First-principles data

Calculations on host O atom near the interface of a-HfO2 on a-In3GaZn2O8 (3.4 Å into the amorphous HfO2 from interface 2, total charge +1, reaction: O-H → H on another O, sought towards the channel's middle) with DFT-HSE06 (remark: one path at one site in one model; not checked against measurements) yield a forward barrier of 0.25 eV.

With B3LYP-D4/C-PCM, we obtain for Ge-H cleavage in Ge(GeH3)2F-H by F⁻ (Ge cluster model, aqueous) (3 further explicit waters, etchant at 1 mol/L, associative path) (remark: this method missed its lab check; ωB97M-V's barriers for Ge and SiGe are far above those from measured etch rates) a Gibbs energy rise at 25 °C (between the two points that set ωB97M-V's barrier) of 158.4 kJ/mol.

Calculations on Y,F-codoped polar orthorhombic ZrO2 (Pca2₁) with Y on 12.5% of cation sites and F on 6.25% of anion sites (stress-free, one quasi-random Zr28Y4O60F4 cell) with DFT (LDA) (remark: not checked against measurements) yield a Hill bulk modulus of 217 GPa and a Hill shear modulus of 101 GPa.

Calculations on a surface Mo atom (bonded to H and 10 Mo, and to Si of the adsorbate; 0.1 Å above the adsorbate-free surface's top heavy atom) beside reacted SiH2Cl2 (split into SiH2 (on Mo) and 2 × Cl (on Mo)) on bare (110)-oriented molybdenum surface (coverage 0.89 per nm²) with RPBE ΔSCF on r2SCAN+rVV10 geometries (remark: its lab check passed, but had no case like this; other products may be lower) yield a core-level Mo 3d5/2 binding energy (from the Fermi level, calibrated to one measured line) of 227.67 eV and a core-level Mo 3d5/2 binding-energy shift (relative to the substrate's own line) of -0.22 eV.

With HSE06 on r2SCAN geometries, we obtain for an In atom (with a share of the trapped electrons; neighbours O at 2.08, 2.09 and 2.17 Å; nearest metal Zn at 2.86 Å; 1.47 Å from the defect) at an O vacancy (charge 0; the missing O was bonded to 1 In, 1 Ga and 2 Zn; nearest metals In at 1.5 Å, Ga at 1.8 Å, Zn at 1.8 Å, Zn at 2.8 Å and Ga at 3.7 Å) in a-InGaZnO (In:Ga:Zn = 2:1:1) (remark: such values missed their lab check, which had only other elements; a learned potential made the glass) a quadrupole coupling C_Q of ¹¹⁵In of 302 MHz and a field-gradient asymmetry η of 0.52.

With r2SCAN+rVV10, we obtain for a vacuum-separated Hf0.5Zr0.5O2 (100) slab containing 6 cation planes and constructed from the non-centrosymmetric orthorhombic structure (space group Pca2_1) (polar axis c, Hf and Zr in alternate planes, with 4 H2O taken up on each face per 26 Å² cell) (remark: the same calculation in HSE06 missed its lab check; some molecules are loosely bound and turn easily; sensitive to the arrangement of H; the k-mesh can miss a band edge) an ionisation energy (from the bulk band edge, polarization's positive face) of 5.53 eV and an ionisation energy (from the bulk band edge, polarization's negative face) of 5.80 eV.

Calculations on the Al_Si–Fe_i center in Si (charge +1, spin 2, about Cs symmetry, nucleus: Al with 4 Si at 2.37 to 2.51 Å and 1 Fe at 2.45 Å, part of the defect, 2.45 Å from the atom with the most spin) with DD-PBE0 on HSE06 geometries yield a quadrupole coupling eQVzz/h of ²⁷Al of -14.3 MHz and a net spin on the atom (in its Voronoi cell) of 0.099 electrons.

Calculations on a surface Al atom (bonded to 3 O, and to Cl of the adsorbate; 0.4 Å above the adsorbate-free surface's top heavy atom; one of 3 alike) beside the adsorbed product of the step MoCl5 → MoCl4* + Cl* on clean α-Al2O3(0001) (coverage 0.73 per nm²) with r2SCAN ΔSCF on r2SCAN+rVV10 geometries (remark: its lab check passed, but had no case like this; its calibration, in a metal, may not carry over; the product may have lower forms) yield a core-level Al 2p3/2 binding energy (from the vacuum level of the adsorbate-free surface, calibrated to one measured line) of 78.99 eV.

Calculations on the gas-phase dissociative ionization e⁻ + AlMe3(NCMe) → AlMe3 + MeCN⁺ + 2 e⁻ (NCMe: acetonitrile) with r2SCAN-D4//ωB97X-D3(BJ) (remark: not checked against measurements) yield a thermochemical threshold energy at 0 K of 12.45 eV.

With r2SCAN+rVV10, we obtain for SiH2Cl2 adsorbed on amorphous SiO2 with 2.1 OSiMe3 and 2.1 OH per nm² (coverage 0.69 per nm², intact) (remark: distant slab atoms move, so it may depend on the cell's size; one small patch, and a learned potential made the glass; the surface is metastable, as it has a lower form) a shortest nonbonded distance from adsorbate Si to surface O of 3.19 Å, a largest change in Si-Cl bond length on adsorption of 0.009 Å and a largest change in Si-H bond length on adsorption of -0.004 Å.

Calculations on the reaction CHOH* → HCO* + H* on Mo/N-terminated β-Mo2N(001) with harmonic transition-state theory on rev-vdW-DF2 (remark: this method missed its lab check on barriers) yield a log10 of the backward rate constant in s⁻¹ (300 °C, per site at unit coverages) of -2.2.

Calculations on the gas-phase reaction Ta(NMe2) → Ta + NMe2 with a collision-limit estimate on PBE0-D3(BJ) (remark: not checked against measurements; spin-orbit coupling is treated only roughly) yield a log10 of an upper bound on the high-pressure rate constant in s⁻¹ (200 °C) of -17.4, a log10 of an upper bound on the high-pressure rate constant in s⁻¹ (300 °C) of -11.5 and a log10 of an upper bound on the high-pressure rate constant in s⁻¹ (400 °C) of -7.4.